DFT results

According to DD-PBE0, amorphous InGaZnO4 (quenching rate = 3 K/ps) with one O atom replaced by F (at an O site with original In–O bond lengths of 2.06, 2.09 and 2.10 Å) (remark: a learned potential made the glass; not checked against measurements; one site in one model) has a Fermi level, counted upwards from the conduction band minimum, at which the ion takes two electrons and parts into a neutral O vacancy and a distant ion (charge +1) of 0.07 eV.